First-principles data

BEEF-vdW gives the (0001) surface plane of Ta$_2$Co$_3$Au$_2$ in R-3m, #166 (6.6 Å slab) an E$_{vac}$ − E$_F$ of 4.98 eV. vdW-DF2 predicts that the point defect Lu$_{Ba}$ in NiAs-type BaO (substituted fraction x = 1/18) (remark: doubtful) has a total spin magnetic moment of the cell of 0.004 μB and a largest on-site spin moment of 0.000 μB. r²SCAN+rVV10 predicts that the (110) surface plane of TiVAl$_2$ in P4/mmm, #123 (3.8 Å slab) has a magnetic moment per atom of 0.18 Bohr magnetons per atom. BEEF-vdW gives the (100) surface of PtNi2Cu5 in I4/mmm (9.0 Å film) (remark: doubtful) an electronic density of states near the Fermi level (within about 0.2 eV) of 0.974 states/eV per atom.